Computed values

Task: estimate the r2SCAN+rVV10 result for a shorted capacitor of polar (Pca21) ZrO2 (111) between Ru(0001) electrodes (6 cation planes thick, hcp Ru strained to fit the film, abrupt single-domain model, polarization counted from cubic fluorite, with 1/2 N added for each outermost cation at its top interface, polarized away from the top interface, planes counted from the interface that the polarization points away from) (remark: not checked against measurements).
Answer: density of states at the Fermi level in cation plane 1 0.030 per eV per cation, density of states at the Fermi level in cation plane 2 0.0016 per eV per cation, density of states at the Fermi level in cation plane 3 0.00012 per eV per cation, density of states at the Fermi level in cation plane 4 0.00027 per eV per cation, density of states at the Fermi level in cation plane 5 0.0047 per eV per cation and density of states at the Fermi level in cation plane 6 0.10 per eV per cation

Task: estimate the DD-PBE0 on HSE06 geometries result for an Ag interstitial defect in alpha-Al₂O₃ (R3̄c, rhombohedral) (charge 0, spin 1/2, about C3 symmetry, nucleus: O with 3 Al at 1.80 to 1.90 Å and 1 Ag at 2.22 Å, 2.46 Å from the atom with the most spin, mean of 3 alike) (remark: this charge is never the stable one).
Answer: isotropic ¹⁷O hyperfine coupling a -152 MHz, axial ¹⁷O hyperfine coupling b (A∥ = a + 2b) -16.1 MHz, quadrupole coupling eQVzz/h of ¹⁷O 2.63 MHz and net spin on the atom (in its Voronoi cell) 0.109 electrons

Q: What does r2SCAN meta-GGA give for Co substituting for Si at the (011) twin boundary in MnP-type NiSi (substituting for Si 2.0 Å from the boundary plane, one solute atom per 0.66 nm²) (remark: not checked against measurements)?
A: The segregation energy from a substitutional site in bulk NiSi (negative if bound) is 0.16 eV.

Task: estimate the rev-vdW-DF2 with HSE06 band edges result for Ga-site K in AlGa₃P₄ (P4̄3m, cubic) (ordered structure, atoms exchanged with the bulk elements) (remark: not converged with the cell's size; not checked against measurements).
Answer: formation energy with Fermi level in mid gap 3.70 eV and most stable charge with Fermi level in mid gap -1 e